Computed values

formula; space group; theory; result
TaCo2; I4/mmm; r2SCAN meta-GGA; "largest atomic moment 1.61 μB; magnetisation 0.00 T; size of the spin polarisation at Fermi level 0.0 %; lead of parallel spins over the best other order -20 meV per magnetic atom"
Na2Fe5O8; P1; r2SCAN meta-GGA; "largest atomic moment 3.48 μB; magnetisation 0.23 T; lead of parallel spins over the best other order -367 meV per magnetic atom"
Ba7Ta6S21; C2/c; r2SCAN meta-GGA; magnetic moment 0.0 μB per atom
ReIrGa4; F222; HSE06 hybrid DFT; computed least direct gap 1.94 eV